Calculations on a surface O atom (bonded to H and Si, and to Al of the adsorbate; donating an H bond to O; 0.1 Å below the adsorbate-free surface's top heavy atom) beside intact adsorbed AlBr3 on α-cristobalite SiO2(101) with 4.9 single silanols per nm² (coverage 0.61 per nm²) with r²SCAN on r²SCAN+rVV10 geometries yield a Bader effective charge of oxygen in the ground state of -1.56 e and a Bader charge on core-ionised O, counting the hole's positive charge of -0.96 e.
With r²SCAN on r²SCAN+rVV10 geometries, we obtain for a surface O atom (bonded to 2 Hf, and to O of the adsorbate; 2.2 Å below the adsorbate-free surface's top heavy atom) beside adsorbed atomic O on amorphous HfO2 with 6.7 OH per nm² (coverage 0.84 per nm²) (remark: one small patch, and a learned potential made the glass; a bond of the surface opens) a Bader effective charge of oxygen in the ground state of -0.70 e.